DFT results

With PET-MAD-S 1.6 (machine-learned potential), we obtain for ordered BaScAuTe$_{0.5}$Se$_{2.5}$ (Pm) (remark: doubtful: the cell and its end members may not have kept one structure) a formation energy referenced to the P21/m phases of BaScAuTe$_3$ and BaScAuSe$_3$ of 31.64 meV/atom. With SevenNet-l3i5 (machine-learned potential), we obtain for Na4InBr5 (I4/m) a shear modulus (VRH average) of 8.13 GPa, a VRH Young's modulus of 21.07 GPa, a stiffness matrix element C11 of 31.83 GPa, a stiffness matrix element C12 of 13.01 GPa, a stiffness matrix element C13 of 9.16 GPa and a stiffness matrix element C33 of 28.94 GPa.